First-principles data

When the AlAs–AlAs0.875Sb0.125 heterointerface, coherently strained to (001)-oriented GaAs is calculated with HSE06 with spin–orbit coupling, the electron barrier from the first layer into the second is -0.0469 eV, the hole barrier from the first layer into the second is -0.301 eV, the calculated first layer's gap is 1.97 eV and the calculated second layer's gap is 1.62 eV.
We ran r2SCAN+rVV10 on Cu(111) in contact with BaO-terminated BaZrO3(001) and found that its spacing is 2.56 Å.
When B3Mn5 (I4/mcm, no. 140) is calculated with r2SCAN+rVV10, the work of adhesion to MgO(001) by r2SCAN+rVV10 is 0.76 J/m² and the wetting ratio with MgO(001) by r2SCAN+rVV10 is 0.12.
When AuCu3-type TmIn3(111) on a hexagonal Pd2Si(0001) substrate is calculated with r2SCAN+rVV10, the work of separation is 2.51 J/m², the shortest distance across is 2.68 Å and the contact potential is -0.533 eV.